Calculated properties

r²SCAN predicts that BiPd12Zn3 (space group P4/mmm, tetragonal) has a DOS within ~0.4 eV of EF of 0.728 states/eV per atom.
rev-vdW-DF2 predicts that bismuth substituting for calcium in CaO5V2 (space group P21/m, monoclinic) (1 in 4) (remark: doubtful) has a cell spin magnetic moment of 0.032 Bohr magnetons and a largest local spin magnetic moment μ_spin of 1.105 Bohr magnetons.